{"formula": "TaNbO₅", "sg": "Cm", "xc": "DFT-HSE06", "mean bond length at the Ta site for 5-fold coordination [Å]": 1.926}
{"formula": "MgTa₂O₆", "sg": "C2/m", "xc": "DFT-r2SCAN", "mean bond length at the Ta site for 5-fold coordination [Å]": 1.965}
{"formula": "Hf2TaTiV4Ge4", "sg": "Amm2", "xc": "DFT-r2SCAN", "mean bond length at the Ta site for 5-fold coordination [Å]": 2.675}